TM gives MnFe₃PtCo (Pmm2) (at the lattice parameters of MnFe₃PtPd) a density of states within about 0.2 eV of the Fermi level of 0.753 states/eV per atom, a spin polarisation near the Fermi level of -33.12 % and a largest spin moment on one atom of 3.226 μB. EAM (force field) predicts that Co₄Pd₄Pt₅ (I4/m) has a shear modulus (Hill average) of 71.15 GPa, a Young's modulus (Hill average) of 194.9 GPa, an elastic constant C11 of 311.1 GPa, an elastic constant C12 of 210.9 GPa, an elastic constant C13 of 222.4 GPa and an elastic constant C33 of 315.1 GPa. MACE-MPA-0 (machine-learned potential) gives ScAu6Zn (Cm) a shear modulus (Hill average) of 18.22 GPa, a Young's modulus (Hill average) of 51.92 GPa, a highest zone-centre vibration of the computed cell of 183.3 cm⁻¹, an energy relative to the P4/mmm order of 1.973 meV/atom, a Poisson's ratio (Hill average) of 0.425 and a longitudinal speed of sound in a polycrystal of 3.049 km/s. DFT-r2SCAN gives Mo₁₅Sn₂Se₁₉ (R-3c) (under biaxial strain of -1% in the (0001) plane) (remark: without LO-TO splitting) a top optical phonon of 312 cm-1. DFT-r2SCAN gives NiAgGa4 (P4/mmm) (-3% uniaxial strain along [001]) a lattice constant a of 4.061 Å, a lattice constant c of 6.075 Å, a density of 7.384 g/cm³, a mean distance to the nearest neighbour of 2.466 Å, a shortest distance from Ni to its first shell of neighbours of 2.429 Å and a longest distance from Ni to its first shell of neighbours of 2.429 Å. DFT-r2SCAN predicts that Nb2V2Si4As3P (I4mm) has a bulk modulus of 162 GPa. sX-LDA predicts that BaSc₂Te₄O₁₂ (P-1) (uniaxial strain ε = -3.6% along [100]) has an onset of strong absorption (10 per μm) of 4.863 eV, a reflectance at 589 nm of 10.72 %, a refractive index at 589 nm of 1.974, an extinction coefficient at 589 nm of 0.000, a refractive index at 193 nm of 2.334 and an extinction coefficient at 193 nm of 0.891. DFT (LDA) gives ScGe₃BiTe₆ (R3m) a volume of 28.3 Å³/atom.